Computed values

compound & space group & case & method & result \\
\hline
CaOsO4 & I41/a & - & HSE06 hybrid DFT & volume 13.1 Å3/atom \\
Mo-Fe-Ni compound MoFe2Ni & P4/mmm & at 2.5 gigapascals & LDA (VWN) & magnetic moment per atom 0.41 μB/atom \\
manganese platinum carbide Mn3PtC & P-4m2 & constrained to the Mn3PtN lattice & PBEsol+SOC & magnetic moment per atom 0.00 μB/atom \\
Ba2AlTaO6 & Fm-3m & at 2 GPa & DFT-LDA & static dielectric constant ε0 20.9 \\
RuW2N3 & Cm & - & r2SCAN meta-GGA & theoretical band-gap energy 0.00 eV \\
nickel platinum boride Ni5PtB6 & Cm & - & PET-OMat-S (machine-learned potential) & volume 9.4 Å3/atom \\
Tl2CdF4 & I4/mmm & - & HSE06 hybrid DFT & theoretical minimum direct energy gap 4.929 eV \\
La-Au-Ga compound La2Au3Ga & Pmm2 & - & r2SCAN meta-GGA & DOS near EF (about ±0.2 eV) 0.598 states/eV per atom \\